Simulation summary

zinc-blende AsGa (F4̄3m), substitutional Gd on the Ga site, neutral charge state; HSE06 hybrid DFT (remark: from a small supercell, whose images affect the defect strongly); on-site force constant of Gd (in any direction): 10.6 eV/Å²
4H-SiC (P63mc), Gd on Si's site, 4H polytype, quasi-cubic (k) Si site, charge -1; DFT (PBEsol) (remark: from a small supercell, whose images affect the defect strongly); on-site force constant of Gd (softest direction): 20.4 eV/Å²; on-site force constant of Gd (intermediate direction): 22.4 eV/Å²; on-site force constant of Gd (stiffest direction): 22.4 eV/Å²
rock-salt MgO, substitutional Gd on the Mg site, q = +1; HSE06 hybrid DFT; on-site force constant of Gd (in any direction): 23.7 eV/Å²
wurtzite GaN, substitutional Gd on the Ga site, neutral charge state; HSE06 hybrid DFT (remark: from a small supercell, whose images affect the defect strongly); on-site force constant of Gd (softest direction): 19.1 eV/Å²; on-site force constant of Gd (intermediate direction): 22.6 eV/Å²; on-site force constant of Gd (stiffest direction): 22.6 eV/Å²
corundum (Al₂O₃), substitutional Gd on the Al site, neutral charge state; HSE06 hybrid DFT; on-site force constant of Gd (softest direction): 16.2 eV/Å²; on-site force constant of Gd (intermediate direction): 34.8 eV/Å²; on-site force constant of Gd (stiffest direction): 34.8 eV/Å²